According to DFT-PBEsol, t-HfO2 has an E − E(P21/c) of 46.45 meV/atom.

According to DFT-PBE, ZrO2 (Pca21) (remark: doubtful: it includes the strain energy of another functional's geometry) has an E − E(P21/c) of 24.43 meV/atom.

At the WC level, cubic O2Ti (Fm-3m, no. 225) (remark: doubtful: it includes the strain energy of another functional's geometry) shows an E − E(P21/c) of 222.9 meV/atom.

According to MACE-MPA-0 (machine-learned potential), trigonal GeN2Zn (P3m1, no. 156) has an E − E(P21/c) of 98.10 meV/atom.

At the DFT-PBE level, trigonal Ca2GeO4 (P-3m1, no. 164) (remark: doubtful: it includes the strain energy of another functional's geometry) shows an E − E(P21/c) of 146.1 meV/atom.

At the WC level, orthorhombic Ag2Te (Cmce, no. 64) (remark: doubtful: it includes the strain energy of another functional's geometry) shows an E − E(P21/c) of 61.19 meV/atom.

According to GFN1-xTB (tight binding), ZrS2 (I41/amd) (remark: doubtful: it relaxed to a cell whose proportions differ from the given one's by over 8%) has an E − E(P21/c) of 33.47 meV/atom.

According to WC, orthorhombic HfO4Zr (Cmmm, no. 65) (remark: doubtful: it includes the strain energy of another functional's geometry) has an E − E(P21/c) of 0.53 meV/atom.